rhombohedral Pb7S4Se3 (R-3m, rhombohedral), ordered R-3m structure with 29% unlike-atom pairs; PBE; E_f: -0.63 eV/atom
rhombohedral Ge2BiInTe5 (R3m, rhombohedral); LDA; mean atomic volume: 28.9 Å³/atom
LaYGeI2, 2D slab, strained +1.5% along both in-plane axes; r²SCAN (remark: doubtful); electron affinity (EA): 4.40 eV
hexagonal ZrS2 (zirconium disulfide) (P6_3mc, hexagonal); optB86b-vdW; calculated lowest direct band-gap energy E_dir: 1.500 eV
CoCl2 (cobalt chloride), 2D slab, uniaxial strain of -1.5% parallel to the shortest primitive vector; PBEsol; softest optical mode frequency at q = 0 (negative if unstable): 155.9 1/cm
Co2PtNi (Pmmm); PBEsol; calculated density: 13.07 g cm⁻³; average distance from each atom to its closest neighbor: 2.437 angstrom; unit-cell parameter a: 2.583 angstrom; b: 3.592 angstrom; lattice constant c: 5.090 angstrom; average distance from the Co site to its 12 nearest neighbors: 2.557 angstrom
orthorhombic potassium lanthanum ruthenium oxide KLaRu2O6 (Amm2, orthorhombic); PBEsol (remark: doubtful); isotropic shear modulus μ (Hill approximation): 82.93 GPa; aggregate Young's modulus Y (VRH): 214.0 GPa; isotropic Poisson ratio (VRH): 0.290; polycrystalline longitudinal sound velocity: 6.525 km/s; polycrystalline transverse sound velocity: 3.548 km/s; ΘD (elastic): 514.7 K
monoclinic Pt4Si3Ge (Pm, monoclinic); PET-OMAD-S (machine-learned potential); mean atomic volume: 15.2 Å³/atom
monoclinic TiNb5C3N3 (Cm, monoclinic), -1.6% (010) biaxial strain; PBE; calculated Eg: 0.00 eV
monoclinic ZrTiGe4O12 (C2, monoclinic), strained +2.4% in shear between [001] and [010]; PBE (remark: doubtful); effective mass of electrons: 1.72 m_e
orthorhombic Si3Ge5 (Pmm2, orthorhombic), -0.75% (100) biaxial strain; HSE06; calculated Eg: 0.97 eV
rhombohedral Ga5P2As3 (R3m, rhombohedral), -1.5% (0001) biaxial strain; PBEsol; unit-cell parameter a: 3.880 angstrom; lattice constant c: 48.58 angstrom; calculated density: 4.998 g cm⁻³; average distance from each atom to its closest neighbor: 2.381 angstrom; shortest bond length from As to its first coordination sphere: 2.404 angstrom; largest As–ligand distance in the first coordination shell: 2.447 angstrom
orthorhombic hafnium niobium oxide HfNb3O8 (Immm, orthorhombic), under biaxial strain of -2.4% in the (001) plane, other dimensions fixed; MACE-MPA-0 (machine-learned potential); total energy per atom referenced to zero strain: 26.93 meV per atom; average in-plane normal stress (+ tensile, − compressive): -15.68 GPa
orthorhombic strontium hafnium titanium oxide Sr2HfTiO6 (Pmm2, orthorhombic); SCAN (remark: doubtful: it includes the strain energy of another functional's geometry); E_f: -3.62 eV/atom
orthorhombic tin zinc oxide Sn2ZnO3 (Cmm2, orthorhombic), P = 6 GPa; r2SCAN+D3(BJ); mean atomic volume: 14.8 Å³/atom
CuAu-ordered Ga2PAs (P-4m2), -0.8% biaxial strain in the (001) plane; PBE+D3; mean atomic volume: 21.8 Å³/atom